Calculated properties

Neutral V_Si in ordered MgGe0.5Si0.5O3 (P21/c) (cell size N_atoms = 40) was studied in DD-RSH-CAM (remark: doubtful), where its calculated widest DOS gap near the Fermi level E_F equals 3.614 eV.

Neutral Zn_i in ZnSbI (Cmcm) (cell size N_atoms = 30) was studied in DD-RSH-CAM, where its calculated widest DOS gap near the Fermi level E_F equals 1.437 eV and its calculated E_gap (HOMO-LUMO) equals 1.437 eV.

Within r2SCAN+D3(BJ), Te_Cl (site 3 of 6) in FeCl3 (iron trichloride) (P1) (1 out of 24) is found to have a calculated widest DOS gap near the Fermi level E_F of 0.800 eV and a calculated E_gap (HOMO-LUMO) of 0.162 eV.

Within r2SCAN+D4, Sb substituting for Si in orthorhombic Ba2SiO4 (Pnma) (1 in 4) is found to have a calculated widest DOS gap near the Fermi level E_F of 1.825 eV and a calculated E_gap (HOMO-LUMO) of 1.063 eV.